Crystal; Space group; Method; Result
Pb2Ta2O7; Cmc21; DFT-HSE06; magnetization M 0.00 μB per atom
Tl24PbZn7Cl40; I-4m2; HSEsol; ΔE_f -1.13 eV per atom